Calculated properties

Task: estimate the DD-PBE0 + transition-state theory with r2SCAN prefactors result for interstitial H in a non-crystalline In-Ga-Zn mixed oxide (In:Ga:Zn = 4:2:3 by moles of metal) (168-atom cell, configuration 1) (remark: a learned potential made the glass; the activation energy is too high, to judge by measurements).
Answer: log10 D_0 (cm²/s), q = +1, 100–400 °C -0.2

Q: What does HSE06 + transition-state theory with r2SCAN prefactors give for interstitial H in a non-crystalline In-Ga-Zn mixed oxide (In:Ga:Zn = 1:1:2 by moles of metal) (162-atom cell, configuration 1) (remark: a learned potential made the glass; the activation energy is too high, to judge by measurements)?
A: The log10 D_0 (cm²/s), q = +1, 100–400 °C is -1.4.